Calculations on BaPdZn [P63/mmc] with DFT-r2SCAN yield a shear modulus μ of 17 GPa and a modulus of elasticity of 46 GPa.
With DFT-r2SCAN, we obtain for CuGePSe [R3m] a shear modulus μ of 35 GPa and a modulus of elasticity of 91 GPa.